{"compound": "CrB-type calcium monosilicide", "method": "DFT-r2SCAN", "Ca phonon band center [cm⁻¹]": 173, "Si phonon band center [cm⁻¹]": 245}
{"compound": "Ag2MnAlSe4", "space_group": "I-4", "method": "r2SCAN+rVV10", "Ag phonon band center [cm⁻¹]": 80, "Mn phonon band center [cm⁻¹]": 175, "Al phonon band center [cm⁻¹]": 297, "Se phonon band center [cm⁻¹]": 142}
{"compound": "RbLa9Ir4O24", "space_group": "I4/m", "method": "DFT-r2SCAN", "mean phonon frequency [cm⁻¹]": 296, "Debye characteristic temperature from the first moment of the phonon spectrum [K]": 568, "largest phonon DOS gap [cm⁻¹]": 35, "ZPE [meV atom⁻¹]": 55.1, "specific heat at constant volume at 298 K [J g⁻¹ K⁻¹]": 0.312}
{"compound": "Be3(PO4)2·2H2O", "space_group": "C2/c", "method": "DFT-r2SCAN", "Be phonon band center [cm⁻¹]": 672, "H phonon band center [cm⁻¹]": 1682, "P phonon band center [cm⁻¹]": 659, "O phonon band center [cm⁻¹]": 530}
{"compound": "orthorhombic ordered Cd₀.₅Zn₀.₅S", "space_group": "Pmc2₁, no. 26", "method": "DFT-r2SCAN", "Cd phonon band center [cm⁻¹]": 101, "Zn phonon band center [cm⁻¹]": 145, "S phonon band center [cm⁻¹]": 260}
{"compound": "monoclinic Ni₃TeO₈", "space_group": "P2, no. 3", "method": "r2SCAN+U", "mean phonon frequency [cm⁻¹]": 393, "Debye characteristic temperature from the first moment of the phonon spectrum [K]": 754, "largest phonon DOS gap [cm⁻¹]": 10, "ZPE [meV atom⁻¹]": 73.0, "specific heat at constant volume at 298 K [J g⁻¹ K⁻¹]": 0.509}
{"compound": "hexagonal NbP (niobium phosphide)", "space_group": "P6̄m2, no. 187", "method": "DFT-r2SCAN", "Nb phonon band center [cm⁻¹]": 214, "P phonon band center [cm⁻¹]": 329}
{"compound": "orthorhombic MgTe (magnesium telluride)", "space_group": "Pmmn, no. 59", "method": "r2SCAN+rVV10", "Mg phonon band center [cm⁻¹]": 224, "Te phonon band center [cm⁻¹]": 89}